Computed values

The (B_Ga–Be_Ga) defect complex in wurtzite gallium nitride (space group P63mc, hexagonal) (charge 0, Cs symmetry, local vibrational mode: the 8th highest of 11, in a phonon gap) was studied in r²SCAN, where its KE(defect B)/KE(mode) equals 0.13, its normalized kinetic energy distribution (KED) weight in the mode for a neighboring N atom 1.65 Å away from the defect's B equals 0.13, its normalized kinetic energy distribution (KED) weight in the mode for a neighboring N atom 1.71 Å away from the defect's Be equals 0.12, its normalized kinetic energy distribution (KED) weight in the mode for a neighboring N atom 1.66 Å away from the defect's B equals 0.10, its normalized kinetic energy distribution (KED) weight in the mode for a neighboring N atom 1.60 Å away from the defect's B equals 0.09 and its KE(defect Be)/KE(mode) equals 0.09. Within r²SCAN, the Sb_Ga defect in ZB gallium arsenide (total spin moment of 0 μB in the +2 charge state and 1 μB in the +1 charge state) (remark: such values missed their lab check) is found to have a Franck–Condon relaxation energy in charge state +2 after a vertical transition from charge state +1 of 0.17 eV, a Huang-Rhys parameter for charge state +2, from the relaxed geometry of charge state +1 of 8.6, an effective vibrational energy ħΩ of the charge +2 state along the +2/+1 configuration coordinate of 19 meV, a Franck–Condon relaxation energy in charge state +1 after a vertical transition from charge state +2 of 0.16 eV, a Huang-Rhys parameter for charge state +1, from the relaxed geometry of charge state +2 of 8.6 and an effective vibrational energy ħΩ of the charge +1 state along the +2/+1 configuration coordinate of 18 meV. A Ga atom (with a share of the trapped electrons; neighbours O at 1.83, 1.86 and 1.91 Å; nearest metal In at 2.64 Å; 3.37 Å from the defect) at interstitial H (charge -1; as a hydroxyl; nearest metals In at 2.6 Å, In at 2.8 Å, In at 2.8 Å, In at 2.8 Å and Ga at 2.8 Å) in amorphous In-Ga oxide (In:Ga = 2:1) was studied in HSE06 ΔSCF on r2SCAN geometries (remark: not checked against measurements; a learned potential made the glass; metals trap two of the electrons, and in HSE06 such forms are almost never as stable as charge +1; includes a lasting rearrangement of the glass; without the cell's charged background, about 0.2 eV higher per unit of positive charge), where its EB(Ga 2p) − ⟨EB(Ga 2p, defect-free film)⟩ equals -0.18 eV. Within HSE06, N replacing O, plus added F, near the interface of an amorphous Al2O3 layer on amorphous InGaZnO4 (0.2 Å into the a-InGaZnO4 from interface 1) (remark: one site in one model; its depth differs with its charge) is found to have a Hirshfeld spin moment of the N atom carrying the most spin, charge state +1 of 0.53 μB. the reaction Ni(CO)4* → Ni(CO)3* + CO* on Si-terminated NiSi2(111) precovered with 15.6 Ni per nm² (1.15 nm² cell) was studied in optB88-vdW//rev-vdW-DF2 (remark: the same calculation in rev-vdW-DF2 missed its lab check on clean surfaces' barriers; the saddle is mainly another motion than the bond's breaking; it binds differently on the clean surface), where its transition-state energy relative to that on the clean surface, both referenced to the gas phase equals -1.05 eV. Within r²SCAN, an O atom (bonded to 2 Ga and 1 Zn; 3.92 Å from the defect) at interstitial H (charge +1; as a hydroxyl; nearest metals Zn at 2.4 Å, Zn at 2.5 Å, Ga at 2.6 Å, Zn at 2.7 Å and Ga at 3.0 Å) in a-GaZnO (Ga:Zn = 2:1) (remark: not checked against measurements; a learned potential made the glass; includes a lasting rearrangement of the glass; without the cell's charged background, about 0.2 eV higher per unit of positive charge; with the core hole its sign may differ) is found to have an initial-state ΔBE(O 1s) vs. the O mean in the defect-free film of 0.38 eV and an initial-state contribution to the O 1s binding energy shift, referenced to the same atom with no defect present of 0.10 eV. An O atom (in C9H24N3O3Zr; bonded to O and C; accepting 2 H bonds from O) of the adsorbed product of the step O-Zr(NEtMe)3* + O3 → O-Zr(NEtMe)2(NMeCHMe-OOOH)* (earlier: Zr(NEtMe)4 binds at O-H and loses NEtMe as HNEtMe) on α-cristobalite SiO2 (101) with silanol number αOH = 4.9 nm⁻² (single silanols) (θ = 0.61 nm⁻²) was studied in r2SCAN ΔSCF on r2SCAN+rVV10 geometries (remark: not checked against measurements; the product may have lower forms), where its O 1s initial-state shift vs O bound to O in gaseous O3 equals -0.93 eV. Within r²SCAN, a Zn atom (bonded to 4 O; 2.71 Å from the defect) (the higher in coupling of 2 such) at an O vacancy (charge +2; the missing O was bonded to 1 Ga and 2 Zn; nearest metals Ga at 2.4 Å, Zn at 2.7 Å, Zn at 2.7 Å, Zn at 2.7 Å and Zn at 2.8 Å) in a-GaZnO (Ga:Zn = 1:5) (remark: such values missed their lab check; a learned potential made the glass) is found to have a nuclear quadrupole coupling constant C_Q of ⁶⁷Zn of 25.7 MHz and an electric-field-gradient (EFG) asymmetry η of 0.17. Within ωB97X-D3(BJ), gaseous BCl2(NC4H8)⁻ (doublet, anion of: dichloro(pyrrolidino)borane) (remark: the ion is at best metastable) is found to have a ZPE correction of 3.407 eV. the surface reaction SiHCl3_ad → SiHCl2_ad + Cl_ad on Si-terminated MoSi2(112) (tetragonal phase) in the presence of 19.4 coadsorbed Mo per nm² (1.24 nm² surface supercell) was studied in harmonic transition-state theory on rev-vdW-DF2 (remark: this method missed its lab check on clean surfaces' barriers; the surface itself rearranges; the layer rearranges into a lower form than its reference; a pose with a barely broken bond is lower; an adsorbed state may be short-lived; no saddle was found on the path; further bonds break past the saddle), where its log10 of the site-normalized backward rate constant in s⁻¹ at unit coverages, 300 °C equals -19.3. Within HSE06 at r2SCAN's lattice, the (Cl_C–Si_C) defect complex in 4H-silicon carbide (space group P63mc, hexagonal) (4H polytype, charge +2, Cs symmetry, local vibrational mode: the 2nd highest of 2, in a phonon gap) (remark: its lab check passed, but had no case like this) is found to have a mode frequency (harmonic) of 686 cm⁻¹. Within r2SCAN-D4//rev-vdW-DF2, gaseous Al2(C6H14NO)2(Me)4 in the saturated vapor over solid Al2(C6H14NO)2(Me)4 (C6H14NO has SMILES CC(C)N([O-])C(C)C) (molecular crystal, SG P-1, 1 f.u./primitive cell) (remark: the same calculation in rev-vdW-DF2 missed its lab check on differences between like compounds; melting and decomposition are ignored; this method overstates metal-organics' vapor pressures, on average over tenfold; a very soft mode may overstate the entropy and pressure) is found to have an amount fraction at the temperature at which the equilibrium vapour pressure is 1 Torr of 1.